Simulation summary

Task: estimate the r2SCAN result for the O(i)–S(Si) complex in diamond cubic silicon [Fd-3m] (total spin moment of 0 μB in the +2 charge state and 1 μB in the +1 charge state) (remark: such energies were too low in their lab check).
Answer: vertical emission energy for radiative electron capture at charge state +2 0.48 eV, vertical electron photoionization energy of the defect in charge state +1 0.77 eV and vertical optical ionization energy, hole to the valence band, initial charge state +2 0.29 eV

Task: estimate the r2SCAN result for an H atom (neighbours Ga at 1.54 Å (which has 3 O), In at 2.33 Å (5 O); nearest O at 2.43 and 2.69 Å) at an O vacancy holding two H (charge 0; as two H on metals; the missing O was bonded to 1 In and 2 Ga; nearest metals Ga at 2.0 Å, In at 2.0 Å, Ga at 2.4 Å, Ga at 3.0 Å and Ga at 3.2 Å) in amorphous In-Ga oxide (In:Ga = 1:5) (remark: such values missed their lab check, which had only other elements; a learned potential made the glass).
Answer: electric quadrupole coupling constant C_Q of the ²H nucleus 0.087 MHz and quadrupolar asymmetry 0.17

Task: estimate the r2SCAN result for O on N's site with added H near the interface of Si3N4 on the polar faces of Al0.25Ga0.75N (4.1 Å into the Al0.25Ga0.75N from interface 1, the metal face, (0001), of Al0.25Ga0.75N against Si3N4) (remark: one site in one model; the passivant doesn't stay bonded at the defect; its depth differs with its charge; not checked against measurements).
Answer: H binding energy, E_F at the valence band top of Al0.25Ga0.75N, reference interstitial H 5.8 Å into Al0.25Ga0.75N, positive when bound -1.17 eV and H trapping energy relative to the H interstitial 5.8 Å into Al0.25Ga0.75N (positive = bound), E_F at the gap center of Al0.25Ga0.75N -1.17 eV

Q: What does harmonic transition-state theory on RPBE//rev-vdW-DF2 give for CH3* → CH2* + H* on IrAl(110), Al/Ir termination, 7.8 CH3 per nm² precoverage (1.02 nm² surface supercell)?
A: The log10 of the forward rate constant in s⁻¹ at 200 °C is 7.1, the log10 of the forward rate constant in s⁻¹ at 300 °C is 8.2, the log10 of the forward rate constant in s⁻¹ at 400 °C is 8.9 and the log10 of the reverse rate constant in s⁻¹ at 300 °C, per site at unit coverages is 5.1.

Q: What does optB88-vdW//rev-vdW-DF2 give for the reaction Rh(cod)(Cp)* → Rh(cyclo[CCHCHCHCH])(cod)* + H* on Rh(111) precovered with 7.6 CO per nm² (1.57 nm² cell, cod: 1,5-cyclooctadiene) (remark: the same calculation in rev-vdW-DF2 missed its lab check on clean surfaces' barriers)?
A: The transition-state energy relative to the adsorbed reactant is 0.92 eV and the E_TS(covered) − E_TS(clean), both relative to the gas phase is -0.50 eV.

Task: estimate the r2SCAN+rVV10//rev-vdW-DF2 result for Si2Cl6 on the Co/Si-terminated (100) surface of CoSi at an initial Cl coverage of 6.8 atoms nm⁻² (1.17 nm² surface supercell) (remark: the same calculation in rev-vdW-DF2 missed its lab check on clean surfaces; an adsorbed state may be short-lived; the slab's lower magnetic state isn't used; it binds differently on the clean surface).
Answer: coverage-induced change in adsorption energy from the clean surface (positive if weaker) 1.35 eV

Task: estimate the DD-r2SCAN result for the Sn(Hf)–S(O) complex in monoclinic hafnium oxide [P2_1/c] (lowest-energy configuration for each charge state) (remark: not checked against measurements).
Answer: lowest eigenvalue of the elastic dipole tensor in charge state 0 (positive for lattice expansion) 1.1 eV, intermediate eigenvalue of the elastic dipole tensor in charge state 0 (positive for lattice expansion) 17.0 eV and elastic dipole tensor, max. principal value (q = 0, > 0 for expansion) 20.4 eV

Task: estimate the PBEsol result for W at the coincidence interface of Rh(111) with Ta-terminated WC-type TaN(0001) (one solute atom per 1.00 nm², matched at 16:13 surface cells, rotated by 13.9°, TaN strained by 1.5% and 1.5%) (remark: the same calculation in r2SCAN missed its lab check; an idealized interface, with no sites tried inside the TaN; the conductor would break within itself first).
Answer: ΔW_sep per solute atom (Rice-Wang), solute on the Rh fracture surface, negative for embrittlement -0.45 eV